DFT results

Q: What does r2SCAN-D4//ωB97X-D3(BJ) give for the product complex of the gas-phase abstraction NbBr5 + CH3 → NbBr4 + CH3Br (doublet) (remark: not checked against measurements)?
A: The ΔH_298 with respect to the isolated reactants is -73.9 kJ mol⁻¹.

Task: estimate the r2SCAN on HSE06 geometries result for B on Al's site in wurtzite AlN in P63mc (charge +1, spin 1/2, about Cs symmetry, nucleus: Al with 4 N at 1.86 to 1.88 Å, 1.88 Å from the atom with the most spin, mean of 2 alike) (remark: the isotropic part lacks core polarization).
Answer: a_iso(²⁷Al) -28.9 MHz and axial hyperfine coupling constant b of ²⁷Al with A∥ = a + 2b 0.94 MHz

Task: estimate the optB88-vdW//r2SCAN+rVV10 result for the reaction [C5H7O2]* + Hf(MeCp)2Me(OMe) → Me* + [C5H7O2]Hf(MeCp)2(OMe)* (Hf(MeCp)2Me(OMe) = methoxo(methyl)bis(methylcyclopentadienyl)hafnium) at a full inhibitor layer of acetylacetone (enol) (bound by Hacac + OH* → C5H7O2* + H2O; 3.3 per nm²), less one molecule per cell, on a-HfO₂ slab with 6.7 surface OH per nm² (1.19 nm² of surface per supercell) (remark: not checked against measurements; a product has no bond to the surface, and might desorb; one patch of a glass that a learned potential made).
Answer: reaction energy to the adsorbed products, relative to the separated reactants 0.13 eV

Q: What does optB88-vdW//rev-vdW-DF2 give for the reaction of adsorbed Ta(CH₃)F₄ with adsorbed H to form adsorbed TaF₄ and adsorbed CH₄ on the Al-terminated (110) facet of Al₃Ta (remark: this method puts whole depositions too far uphill)?
A: The reaction energy at infinite separation of the adsorbed species is -0.60 eV.

Task: estimate the DFT (PBEsol) result for a single Cu adatom on one layer of pseudomorphic Ir on Ru(0001) (remark: the same calculation in r2SCAN+rVV10 missed its lab check on metal adatoms; the added element's arrangement is assumed).
Answer: ΔE_ads from the free atom (negative = exothermic) -3.504 eV

Task: estimate the ωB97M-V//PBE0-D3(BJ) result for the gas-phase reaction [AlH2(NEtMe)]2 → 2 AlH2(NEtMe) (remark: not checked against measurements).
Answer: ΔH_298K of dissociation 233.2 kJ mol⁻¹, free energy change ΔG for the reaction at 298 K, 1 bar 168 kJ mol⁻¹, free energy change ΔG for the reaction at 500 K, 1 bar 123 kJ mol⁻¹ and free energy change ΔG for the reaction at 700 K, 1 bar 79 kJ mol⁻¹

Q: What does DFT (r2SCAN) give for interstitial O in amorphous InGaZnO4 of low density (5.53 g/cm³) (charge 0, as a peroxide ion, with O bonded to Zn at 2.09 Å, In at 2.12 Å, and O bonded to Zn at 2.14 Å, In at 2.15 Å) (remark: a learned potential made the glass)?
A: The bond length d(O-O) is 1.505 angstrom, the highest harmonic frequency from a partial Hessian of the defect atoms only is 857 1/cm and the average Bader charge of those O atoms is -0.69 e.

Task: estimate the DD-r2SCAN result for P_{Si}–P_{Si} in beta-trisilicon tetranitride (most stable geometry for each charge state) (remark: not checked against measurements).
Answer: defect relaxation volume for q = 0 -1.6 Å^3, strain derivative of the formation energy in charge state 0 under tensile biaxial strain in the (001) plane -91 meV/%, lowest slope of formation energy vs. tensile strain among defect orientations, uniaxial stress along [100], charge 0 -58 meV/% and maximum ∂E_form/∂ε over orientations, uniaxial tension along [100] with lateral relaxation, charge state 0 17 meV/%